Simulation summary

formula; space group; case; method; remark; result
ferroelectric NbLiO3; -; Mn atom occupying a Li lattice site; r2SCAN meta-GGA; this charge state isn't settled; "Bader charge of the Mn atom (defect charge 0) 1.55 e; Bader charge of the Mn atom (defect charge -2) 1.53 e"
ZrSiO4; I41/amd, #141; Mn atom occupying a Si lattice site; r2SCAN meta-GGA; -; "Bader charge of the Mn atom (defect charge +2) 2.05 e; Bader charge of the Mn atom (defect charge +1) 2.01 e; Bader charge of the Mn atom (defect charge 0) 1.90 e; Bader charge of the Mn atom (defect charge -1) 1.74 e; Bader charge of the Mn atom (defect charge -2) 1.48 e"